Computed values

## Sr₂Rh₄Sn₃Bi (P-4m2), v_Sn× defect (4-fold site), 30-atom host supercell
HSEsol results
density of states within about 0.4 eV of the Fermi level: 0.462 states/eV per atom

## SrMg₂Sn₂ (P4/nmm), Srᵢ× defect, 30-atom host supercell
SCAN results
density of states within about 0.4 eV of the Fermi level: 0.182 states/eV per atom

## Fe₈Ga (I4/mmm)
r²SCAN+rVV10 results
density of states within about 0.4 eV of the Fermi level: 0.641 states/eV per atom
spin polarisation near the Fermi level: -45.81 %
largest spin moment on one atom: 2.757 μB

## Ir₃Rh₅Co₈ (P3m1), Cu_Co defect (site 8 of 8), 12.5% Cu-doped
HISS results
remark: doubtful: the cell isn't fully relaxed
density of states within about 0.4 eV of the Fermi level: 0.436 states/eV per atom
spin polarisation near the Fermi level: -26.78 %
net spin moment of the cell: 20.39 μB
largest spin moment on one atom: 2.483 μB

## RuB₂ (ruthenium diboride) (Pmmn), Sb_Ru defect, 12.5% Sb-doped
mTASK results
density of states within about 0.4 eV of the Fermi level: 0.265 states/eV per atom

## Y₄SnPTe₂ (P2/m)
DFT-HSE06 results
density of states within about 0.4 eV of the Fermi level: 0.259 states/eV per atom

## Sr₅Au₂Ga (Fmmm)
HISS results
density of states within about 0.4 eV of the Fermi level: 0.590 states/eV per atom

## Y₄HfZrC₆ (C2/m)
DFT-r2SCAN results
density of states within about 0.4 eV of the Fermi level: 0.602 states/eV per atom
energy of mixing from Y2ZrC3 and Y2HfC3 in the P-3m1 structure: 0.623 meV/atom

## Ti₆NO (R-3), v_N× defect, 32-atom host supercell
DFT-PBEsol results
density of states within about 0.4 eV of the Fermi level: 0.761 states/eV per atom

## Sc₃S₂ (R-3m), v_S× defect, 35-atom host supercell
HISS results
density of states within about 0.4 eV of the Fermi level: 0.563 states/eV per atom

## Ni₅ZnAl₂ (Cmmm), v_Ni× defect (site 3 of 3), 32-atom host supercell
DFT-PBEsol results
density of states within about 0.4 eV of the Fermi level: 0.468 states/eV per atom

## HfCrPt6 (P4/mmm), Nb substituting for Hf, 1 in 4
HSE12s results
density of states within about 0.4 eV of the Fermi level: 0.413 states/eV per atom
spin polarisation near the Fermi level: -16.67 %
net spin moment of the cell: 18.26 μB
largest spin moment on one atom: 3.591 μB

## TiRuSi (Pnma), Ti_Si× defect, 24-atom host supercell
DFT-PBEsol results
remark: doubtful: the average over energy may be far from the value at the Fermi level itself, and can even change the other way
density of states within about 0.4 eV of the Fermi level: 0.666 states/eV per atom

## LaScC (Pmmn), Nᵢ× defect, 36-atom host supercell
DFT-HSE06 results
density of states within about 0.4 eV of the Fermi level: 0.503 states/eV per atom

## Hf₄PtGa₃ (Pmm2), v_Ga× defect (site 3 of 3), 32-atom host supercell
DFT-PBEsol results
density of states within about 0.4 eV of the Fermi level: 0.661 states/eV per atom

## HfMn₄In (F-43m)
DFT-HSE06 results
density of states within about 0.4 eV of the Fermi level: 0.468 states/eV per atom
spin polarisation near the Fermi level: -43.15 %
largest spin moment on one atom: 4.130 μB

## NiAl₈ (I4/mmm), Ga_Al defect (next to 11 Al and 1 Ni), 1 out of 24
revTPSS results
density of states within about 0.4 eV of the Fermi level: 0.418 states/eV per atom

## La₂PdGe₂ (C2/m)
DFT-HSE06 results
density of states within about 0.4 eV of the Fermi level: 0.420 states/eV per atom

## TiNb₅W₂Co₄ (I4/mmm)
HSEsol results
density of states within about 0.4 eV of the Fermi level: 0.491 states/eV per atom
spin polarisation near the Fermi level: 38.75 %
largest spin moment on one atom: 1.863 μB

## RuRh₂Al₃ (P4/mmm), v_Al× defect (14-fold site), 24-atom host supercell
DFT-HSE06 results
density of states within about 0.4 eV of the Fermi level: 0.338 states/eV per atom

## CrIn2Se2S2 (Imma)
DFT-HSE06 results
density of states within about 0.4 eV of the Fermi level: 0.207 states/eV per atom
spin polarisation near the Fermi level: 14.57 %
largest spin moment on one atom: 3.307 μB

## Mg₂Au (Pnma), v_Mg× defect (site 2 of 2), 24-atom host supercell
WC results
density of states within about 0.4 eV of the Fermi level: 0.335 states/eV per atom

## Ti₂Rh₄Ni₂B (I4/mmm)
r²SCAN+rVV10+SOC results
density of states within about 0.4 eV of the Fermi level: 0.537 states/eV per atom

## NbVMo8Si6 (C2), neutral Si vacancy (next to 8 Mo, 1 Nb and 1 V), 32-atom cell
TM results
density of states within about 0.4 eV of the Fermi level: 0.660 states/eV per atom

## B2 ScZn (Pm-3m)
DFT-r2SCAN results
density of states within about 0.4 eV of the Fermi level: 0.738 states/eV per atom

## L21 HfCo₂Al, Ta_Hf defect, 1 out of 8
DFT-PBEsol results
density of states within about 0.4 eV of the Fermi level: 0.550 states/eV per atom
spin polarisation near the Fermi level: 29.91 %
net spin moment of the cell: 8.735 μB
largest spin moment on one atom: 0.625 μB

## Co5Ni2Al5 (C2), neutral Co-on-Al antisite (next to 8 Al, 2 Co and 2 Ni), 36-atom cell
DFT-HSE06 results
remark: doubtful: the cells may be in different spin or electronic states, so their differences needn't come from the stated change
density of states within about 0.4 eV of the Fermi level: 0.239 states/eV per atom
spin polarisation near the Fermi level: -23.98 %
net spin moment of the cell: 29.43 μB
largest spin moment on one atom: 2.076 μB

## Pt2NiCu9 (P-3m1), Ga substituting for Pt, 1 in 6
DFT-HSE06 results
density of states within about 0.4 eV of the Fermi level: 0.218 states/eV per atom

## LaAg₅ (P6/mmm), Pt_Ag defect (6-fold site), 1 out of 30
DFT-PBEsol results
density of states within about 0.4 eV of the Fermi level: 0.592 states/eV per atom

## CaAu6Ge2 (P4/mmm), Pd substituting for Au (12-fold site), 1 in 24
DFT-PBEsol results
density of states within about 0.4 eV of the Fermi level: 0.322 states/eV per atom

## Ru₇B₃ (P6₃mc)
MS-PBEl results
density of states within about 0.4 eV of the Fermi level: 0.814 states/eV per atom

## Y₃SnTe₂ (C2/m), Zr_Y defect (site 2 of 2), 1 out of 15
DFT-PBEsol results
density of states within about 0.4 eV of the Fermi level: 0.384 states/eV per atom